When a two-dimensional (2D) nanosheet of FeBr$_2$ (ferrous bromide) (+2% equibiaxial in-plane strain) is calculated with DFT (LDA), the lowest Γ-point phonon frequency excluding acoustic modes (imaginary reported as negative) is 98.49 cm⁻¹. We ran rev-vdW-DF2 on monoclinic HfSSe (space group P2/m) and found that its lowest Γ-point phonon frequency excluding acoustic modes (imaginary reported as negative) is 41.27 cm⁻¹. When SiGe (space group Pmm2) is calculated with Tersoff (force field), the lowest Γ-point phonon frequency excluding acoustic modes (imaginary reported as negative) is 88.44 cm⁻¹. When rhombohedral YSc$_2$GaN$_4$ (space group R-3m) is calculated with MACE-MPA-0 (machine-learned potential), the lowest Γ-point phonon frequency excluding acoustic modes (imaginary reported as negative) is 77.94 cm⁻¹. When tetragonal KLaHf$_2$O$_6$ (space group P4/mmm) is calculated with DFT-PBEsol, the lowest Γ-point phonon frequency excluding acoustic modes (imaginary reported as negative) is -60.23 cm⁻¹, the one-third of the trace of the high-frequency dielectric tensor is 4.606, the directionally averaged long-wavelength refractive index is 2.146 and the birefringence (n$_e$ − n$_o$) is -0.037. We ran DFT-PBEsol on tetragonal PtPbSeTe (space group P4/mmm) and found that its lowest Γ-point phonon frequency excluding acoustic modes (imaginary reported as negative) is -66.03 cm⁻¹. When cubic strontium tin oxide (space group Pm-3m) is calculated with DFT-PBEsol, the lowest Γ-point phonon frequency excluding acoustic modes (imaginary reported as negative) is 60.70 cm⁻¹. We ran vdW-DF-cx on C15 HfNi2 (space group Fd-3m) and found that its lowest Γ-point phonon frequency excluding acoustic modes (imaginary reported as negative) is 72.61 cm⁻¹. When cubic Ni$_7$Au (space group Fm-3m) is calculated with MACE-MPA-0 (machine-learned potential), the lowest Γ-point phonon frequency excluding acoustic modes (imaginary reported as negative) is 93.84 cm⁻¹. We ran PET-OMat-S (machine-learned potential) on rhombohedral V$_3$InO$_6$ (space group R3) and found that its lowest Γ-point phonon frequency excluding acoustic modes (imaginary reported as negative) is 156.4 cm⁻¹. When rhombohedral CaMgPI (space group R3m) is calculated with MACE-MPA-0+D3(BJ) (machine-learned potential), the lowest Γ-point phonon frequency excluding acoustic modes (imaginary reported as negative) is 75.89 cm⁻¹. When ErNbO4 (space group I-4m2, tetragonal) is calculated with MACE-MPA-0 (machine-learned potential), the lowest Γ-point phonon frequency excluding acoustic modes (imaginary reported as negative) is -136.2 cm⁻¹. When WMoS3Se (space group P3m1) is calculated with PBE+D3(BJ), the lowest Γ-point phonon frequency excluding acoustic modes (imaginary reported as negative) is 33.19 cm⁻¹. When a two-dimensional (2D) nanosheet of MoSe$_2$ (molybdenum(IV) selenide) (+0.5% equibiaxial in-plane strain) is calculated with GFN1-xTB (tight binding), the lowest Γ-point phonon frequency excluding acoustic modes (imaginary reported as negative) is 139.3 cm⁻¹. When orthorhombic TiNbSe$_4$ (space group Cmmm) is calculated with MACE-MPA-0 (machine-learned potential), the lowest Γ-point phonon frequency excluding acoustic modes (imaginary reported as negative) is 23.95 cm⁻¹. We ran MACE-MPA-0 (machine-learned potential) on tetragonal LiFe$_2$ZnAs$_2$ (space group P4mm) and found that its lowest Γ-point phonon frequency excluding acoustic modes (imaginary reported as negative) is 100.6 cm⁻¹. We ran Stillinger-Weber (force field) on wurtzite mercuric telluride (space group P6$_3$mc) and found that its lowest Γ-point phonon frequency excluding acoustic modes (imaginary reported as negative) is 37.86 cm⁻¹. We ran MACE-MPA-0 (machine-learned potential) on trigonal Ti$_4$Al$_2$CO (space group P-3m1) and found that its lowest Γ-point phonon frequency excluding acoustic modes (imaginary reported as negative) is 100.2 cm⁻¹. We ran PBE+D3 on orthorhombic HgCdSeTe (space group Pmm2) (same cell size and shape as HgZnSeTe) and found that its lowest Γ-point phonon frequency excluding acoustic modes (imaginary reported as negative) is -28.09 cm⁻¹. We ran DFT-PBEsol on SnO2 (space group P42/nmc) and found that its lowest Γ-point phonon frequency excluding acoustic modes (imaginary reported as negative) is -29.97 cm⁻¹. We ran PET-OMat-S (machine-learned potential) on TiSi2C3 (space group I-4m2) and found that its lowest Γ-point phonon frequency excluding acoustic modes (imaginary reported as negative) is 198.0 cm⁻¹. We ran PET-OMAD-S (machine-learned potential) on orthorhombic AlTaO$_4$ (aluminium tantalate) (space group Cmmm) and found that its lowest Γ-point phonon frequency excluding acoustic modes (imaginary reported as negative) is 121.4 cm⁻¹. We ran DFT (r2SCAN) on orthorhombic ThOs$_2$B$_2$ (space group Fddd) ((010) in-plane biaxial strain of +1.5%, no out-of-plane cell relaxation) and found that its lowest Γ-point phonon frequency excluding acoustic modes (imaginary reported as negative) is 60.47 cm⁻¹. When TiMoCo4 (space group P-6m2) is calculated with SevenNet-l3i5 (machine-learned potential), the lowest Γ-point phonon frequency excluding acoustic modes (imaginary reported as negative) is 43.02 cm⁻¹. When rhombohedral B$_2$NP (space group R3m) (+0.8% isotropic strain within the (11-20) plane) is calculated with GFN1-xTB (tight binding), the lowest Γ-point phonon frequency excluding acoustic modes (imaginary reported as negative) is 283.1 cm⁻¹. When tetragonal cuprous sulfide (+1% axial strain in the [110] direction) is calculated with DFT-PBEsol, the lowest Γ-point phonon frequency excluding acoustic modes (imaginary reported as negative) is 53.67 cm⁻¹. When wurtzite gallium(III) nitride (space group P6$_3$mc) (+2.4% axial strain in the [1-100] direction) is calculated with DFT (r2SCAN), the lowest Γ-point phonon frequency excluding acoustic modes (imaginary reported as negative) is 140.1 cm⁻¹. We ran MACE-MPA-0 (machine-learned potential) on HfZr2Se6 (space group Immm) (remark: doubtful: it relaxed to a cell whose proportions differ from the given one's by over 8%) and found that its lowest Γ-point phonon frequency excluding acoustic modes (imaginary reported as negative) is 55.53 cm⁻¹. When orthorhombic SnSi$_2$O$_6$ (space group C222) (same cell size and shape as TiSi$_2$O$_6$) is calculated with DFT-PBE, the lowest Γ-point phonon frequency excluding acoustic modes (imaginary reported as negative) is -115.0 cm⁻¹ and the one-third of the trace of the high-frequency dielectric tensor is 2.577. We ran DFT-PBEsol on trigonal HgMgSe$_2$ (space group P3m1) and found that its lowest Γ-point phonon frequency excluding acoustic modes (imaginary reported as negative) is 31.61 cm⁻¹. When trigonal Co$_4$Cu$_3$Al$_7$ (space group P3m1) is calculated with MACE-MPA-0 (machine-learned potential), the lowest Γ-point phonon frequency excluding acoustic modes (imaginary reported as negative) is 34.34 cm⁻¹. When CuAu-I ordered InGaAs$_2$ (space group P-4m2) (+3% axial strain in the [110] direction) is calculated with DFT-PBE, the lowest Γ-point phonon frequency excluding acoustic modes (imaginary reported as negative) is 59.32 cm⁻¹.